Computed values

| formula | symmetry | functional | calculated electronic band gap [eV] |
|---|---|---|---|
| Cs2PbSb2 | Ibam | PBEsol | 0.3 |
| VPd2Zn | Fmmm | PBEsol | 0.0 |